First-principles data

Calculations on monoclinic Nb₂TiRe intermetallic in P2/m, monoclinic with MACE-MPA-0 (machine-learned potential) (remark: without LO-TO splitting) yield a highest-frequency Γ mode without LO–TO splitting of 249 cm-1.